Simulation summary

When the gas-phase reaction Si(CH3)3(N(CH3)2) + SiF(OH)(OSiH3)2 → Si(CH3)3(OSiF(OSiH3)2) + HN(CH3)2 (second reactant: a molecular model of a silanol beside a fluoride; surface modeled: silica) is calculated with PW6B95-D3(BJ)//ωB97X-D3(BJ) (remark: not checked against measurements), the singlet TS enthalpy relative to isolated reactants (T = 298 K) is 15.6 kJ/mol.

We ran RPBE on rescaled r2SCAN geometries on a free-standing (111) nanofilm (thickness 0.61 nm) of CoSi2 in Fm-3m, cubic (6-atomic-layer slab, Si-terminated on both sides, unrelaxed spacing of 0.77 Å to the subsurface Co layer, ordered N adlayer of 8.2 atoms/nm² on the top surface) (remark: not checked against measurements) and found that its E_ads per N atom (vs. ½ N2, negative = exothermic, ZPE excluded) is 1.58 eV.

We ran rev-vdW-DF2 on the bond-breaking step that turns adsorbed CH3CH2CH2C into adsorbed CH3CH2CHC plus hydrogen adatom on Al/Rh-terminated RhAl(110) (remark: this method missed its lab check) and found that its forward activation barrier from the adsorbed reactant is 0.48 eV.

When intact Si–Si bond close to the SiO2/Si(001) interface (0.2 Å into the amorphous SiO2 from interface 2, total charge 0, reaction: Si-Si + NH3 → Si-NH2 + H-Si) is calculated with r2SCAN (remark: one path at one site in one model; the bonds that change differ from those named; not checked against measurements), the activation energy of the forward reaction is 2.92 eV, the reverse energy barrier is 0.82 eV and the EFS − EIS is 2.10 eV.

When wurtzite AlN with Ca on 16.7% of the cation sites and Ti on 16.7% of the cation sites ((0001) film at 0% biaxial strain, one quasi-random Al32Ca8Ti8N48 cell, single domain) is calculated with PBEsol (remark: not checked against measurements), the e33 piezoelectric coefficient is 1.62 C m⁻², the e31 piezoelectric coefficient is -0.61 C m⁻², the e15 piezoelectric coefficient is -0.31 C m⁻² and the e31,f piezoelectric coefficient of a substrate-clamped film is -1.43 C m⁻².

When a freestanding NW (wire axis ∥ [111], D = 0.43 nm) of RuSi in Pm-3m, cubic (6 atoms per unit cell, composition Ru3Si3) is calculated with PBEsol on rescaled r2SCAN geometries, the maximum magnetic moment per atomic site is 0.45 μ_B, the lowest signed atom-resolved magnetic moment (positive along the largest moment) is -0.02 μ_B and the net total of the atom-resolved magnetic moments (6-atom cell) is 1.29 μ_B.

We ran transition-state theory on HSE06-D3(BJ)//r2SCAN+rVV10 on tricarbonyl(trimethylenemethane)ruthenium adsorbed on a full inhibitor layer of trimethoxy(propyl)silane (bound by Si(nPr)(OMe)3 + H* → SiC5H13O2* + CH4O; 2.0 per nm²), less one molecule per cell, on amorphous TiO2 with 4.1 OH per nm² (1.46 nm² cell, gas at 10 Pa) (remark: not checked against measurements; one patch of a glass that a learned potential made; with estimated vibrations) and found that its base-10 logarithm of the equilibrium fractional coverage of the intact adsorbate at 250 °C, without reactions is -5.6.

When a Zn atom (bonded to 5 O; 3.34 Å from the defect) at an O vacancy holding one H (charge -1; as H on metal; the missing O was bonded to 2 In and 2 Zn; nearest metals Zn at 1.9 Å, Zn at 2.0 Å, In at 2.2 Å, In at 2.4 Å and Zn at 3.3 Å) in amorphous oxide of In and Zn in the atomic ratio 1:2 is calculated with r2SCAN (remark: such values missed their lab check; a learned potential made the glass; it may ionize in a larger cell; metals trap two of the electrons, and in HSE06 such forms are almost never as stable as charge +1; the sign means little, as η is near 1), the electric quadrupole interaction constant C_Q(⁶⁷Zn) is 17.8 MHz and the asymmetry parameter of the nuclear quadrupole interaction is 0.91.

We ran r2SCAN + spin-orbit coupling on LaNi2Si2 in I4/mmm, tetragonal (r2SCAN-relaxed structure) and found that its ⟨vF⟩ is 4.98 ×10⁵ m/s.

We ran r2SCAN+rVV10 on rescaled rev-vdW-DF2 geometries on a single aluminum atom substituted into the molybdenum lattice 2.1 Å beneath the (110) face (remark: the same calculation in rev-vdW-DF2 missed its lab check on pure metals) and found that its substitution energy of Al for Mo relative to bulk Al and bulk Mo is -0.49 eV and its E_seg (vs. equivalent site 4.4 Å deep, negative when this site is preferred) is 0.14 eV.

We ran r2SCAN on HSE06 geometries on a vacancy of N in Si2N2O in Cmc21 (charge +2, spin 1/2, about C1 symmetry, nucleus: Si with 1 O at 1.59 Å and 2 N at 1.68 to 1.69 Å, 3.09 Å from the atom with the most spin) (remark: this charge is never the stable one) and found that its N↑ − N↓ in the atom's Voronoi cell is 0.269 electrons.

When an O atom (bonded to 3 In and 1 Ga; 3.90 Å from the defect) at interstitial H (charge +1; as a hydroxyl; nearest metals Ga at 2.3 Å, In at 2.5 Å, In at 2.5 Å, Ga at 2.7 Å and Ga at 2.9 Å) in amorphous oxide of In and Ga in the atomic ratio 1:2 is calculated with r2SCAN (remark: not checked against measurements; a learned potential made the glass; without the cell's charged background, about 0.2 eV higher per unit of positive charge; with the core hole its sign may differ), the initial-state O 1s core-level shift (CLS) from the mean O binding energy in the defect-free film is 0.25 eV and the change in the atom's initial-state O 1s binding energy on introducing the defect is -0.14 eV.

We ran HSE06 on r2SCAN geometries on a Zn atom (bonded to 5 O; to 4 O without the defect; 2.60 Å from the defect) at interstitial H (charge -1; as a hydroxyl; nearest metals Zn at 2.6 Å, Zn at 2.6 Å, In at 2.7 Å, Ga at 2.8 Å and Ga at 3.1 Å) in a-InGaZnO4 at a low density of 4.75 g/cm³ (remark: such values missed their lab check; a learned potential made the glass; metals trap two of the electrons, and in HSE06 such forms are almost never as stable as charge +1) and found that its electric quadrupole interaction constant C_Q(⁶⁷Zn) is 21.7 MHz.

When gaseous Ga(C3H9As)Cl3 (C3H9As has SMILES C[As](C)C) (from the crystal with space group P21/m, 2 formula units per primitive cell) is calculated with rev-vdW-DF2, the permanent electric dipole moment (μ) is 8.12 D, the lowest normal-mode frequency (harmonic) is 17 cm⁻¹, the mean distance between bonded gallium and chlorine atoms is 2.175 Å and the mean distance between bonded gallium and arsenic atoms is 2.495 Å.

When C on N's site next to a vacancy of N in β-Si3N4 in P63/m (charge 0, on the N site with 3 Si at 1.73 Å and the N site with 3 Si at 1.73 to 1.74 Å, atom: Si with 1 C at 1.68 Å and 2 N at 1.70 Å, 1.7 Å from the defect) is calculated with HSE06 ΔSCF on r2SCAN geometries (remark: such values missed their lab check; the frozen core may make Si's shifts 10 to 20% too large), the ΔEB(Si 2p) relative to the perfect crystal is -0.50 eV.

We ran HSE06 on a N_S center in 2H-WS2 in P63/mmc, hexagonal (each chemical potential set to the energy per atom of the pure element) (remark: not checked against measurements) and found that its formation energy for EF in the middle of the band gap is 1.42 eV, its energetically most favorable charge state, Fermi level halfway between VBM and CBM is -1 e, its defect formation energy of the 0 charge state for EF at the valence band edge is 1.90 eV and its defect formation energy of the -1 charge state for EF at the valence band edge is 2.22 eV.

When the perovskite polymorph of SrHfO3 (pseudomorphic (001) layer, equibiaxial strain -3%, crystal symmetry I4/mcm) is calculated with HSE06 on r2SCAN+rVV10 geometries (remark: not checked against measurements), the theoretical band gap is 5.8 eV.

We ran r2SCAN ΔSCF on a Vac_F center in alpha-CaF2 (charge +1, atom: F with 4 Ca at 2.30 to 2.50 Å, 2.5 Å from the defect) (remark: such values missed their lab check, which had only other elements) and found that its ΔEB(F 1s) relative to the perfect crystal is 0.67 eV, its F 1s initial-state CLS vs. defect-free bulk is 0.70 eV and its core-hole screening component of the fluorine 1s XPS chemical shift vs. the defect-free crystal is -0.03 eV.

When GaN (wurtzite), Ca content 16.7% and Hf content 16.7% of cation sites ((0001) thin film under -2% biaxial strain, one quasirandom Ga32Ca8Hf8N48 supercell, monodomain state) is calculated with LDA (remark: the same calculation in r2SCAN+rVV10 missed its lab check), the effective piezoelectric coefficient d33,f of a clamped film along the film normal is 3.45 pm/V.

When a Vac_Ga center in monoclinic Ga2O3 (Ga site in a shell of 4 O, mean radius 1.84 Å, charge states -1 and -2 with net moments of 2 μB and 1 μB respectively, the -1 state being metastable) is calculated with HSE06 (remark: one charge is never the lowest (negative U); the host also self-traps holes; such energies were too low in their lab check), the vertical PL energy, valence band hole captured by the defect at q = -2 is 0.47 eV and the E_abs for hole photoemission to the valence band from q = -1 (vertical) is 2.90 eV.

When the band of the rock of CH3 bonded to C (mixed with the Hf-N stretch of N bonded to two C and Hf; the 4th highest in wavenumber of 4 such; one mode per cell) at the reacting site after the step O-H* + Hf(NEtMe)4 → O-Hf(NEtMe)3* + HNEtMe on amorphous SiO2 surface with 4.1 OH groups per nm² (simulation cell of 1.5 nm²) is calculated with r2SCAN+rVV10 (remark: such values missed their lab check in r2SCAN+rVV10; one small patch, and a learned potential made the glass; the product may have lower forms), the band position (harmonic approximation) is 414 cm⁻¹ and the harmonic wavenumber after deuteration (H → D) is 365 cm⁻¹.

We ran PBEsol on monoclinic (P21/c) Hf0.5Zr0.5O2 with Ga on 12.5% of the cation sites and compensating vacancies on 3.12% of the O sites (stress-free, one quasi-random Hf14Zr14Ga4O62 cell) and found that its mean static dielectric constant at fixed strain is 18.8, its smallest principal component of the clamped static dielectric tensor is 16.4, its middle principal static relative permittivity at fixed strain is 19.0 and its highest principal static relative permittivity at constant strain is 20.8.

When the gas-phase dissociative ionization e⁻ + SiCpH → SiCp⁺ + H + 2 e⁻ is calculated with ωB97M-V//ωB97X-D3(BJ) (remark: not checked against measurements), the thermodynamic energy threshold E_thr at 0 K is 7.92 eV.

When the reaction Ir(C2H4)(CO)3* → Ir(CO)3* + C2H4* on Al/Ir-terminated IrAl(110) is calculated with harmonic transition-state theory on rev-vdW-DF2 (remark: this method missed its lab check on barriers; the barrier may be too low, as DFT didn't follow the whole path; the barrier may be far too high, as the path may not begin at the reactant's lowest pose), the base-10 logarithm of the forward reaction rate constant in s⁻¹ at 200 °C is 5.9, the base-10 logarithm of the forward reaction rate constant in s⁻¹ at 300 °C is 7.3, the base-10 logarithm of the forward reaction rate constant in s⁻¹ at 400 °C is 8.3 and the log10 of the reverse rate constant in s⁻¹ at 300 °C, per site at unit coverages is 2.8.